Calculated properties

When Ba3Al2(PO4)4 (P-1, #2) is calculated with r2SCAN shifted to the HSE06 gap, the refractive index n (λ → ∞) is 1.61, the ion-clamped dielectric constant is 2.60, the refractive index at a wavelength of 589 nm is 1.62, the birefringence Δn at long wavelengths is 0.007, the birefringence Δn at 589 nm is 0.007 and the Abbe no. is 77. We ran r2SCAN+rVV10 shifted to the HSE06 gap on Tl2InGaTe4 (I-42m, #121) and found that its refractive index n (λ → ∞) is 3.38, its ion-clamped dielectric constant is 11.4, its refractive index at a wavelength of 589 nm is 4.19, its birefringence Δn at long wavelengths is 0.145, its birefringence Δn at 589 nm is 0.389 and its photon energy at which the direct absorption coefficient reaches 1 μm⁻¹ is 1.47 eV. When RbRuO4 (I41/a) is calculated with r2SCAN shifted to the HSE06 gap, the refractive index n (λ → ∞) is 1.98, the ion-clamped dielectric constant is 3.91, the refractive index at a wavelength of 589 nm is 2.01, the birefringence Δn at long wavelengths is 0.057, the birefringence Δn at 589 nm is 0.204 and the photon energy at which the direct absorption coefficient reaches 1 μm⁻¹ is 1.77 eV. When Cs3TlNp2Se6 (C2/m, #12) is calculated with r2SCAN+rVV10 shifted to the HSE06 gap, the refractive index n (λ → ∞) is 2.47, the ion-clamped dielectric constant is 6.11, the refractive index at a wavelength of 589 nm is 2.51, the birefringence Δn at long wavelengths is 0.360, the birefringence Δn at 589 nm is 0.221 and the photon energy at which the direct absorption coefficient reaches 1 μm⁻¹ is 1.48 eV.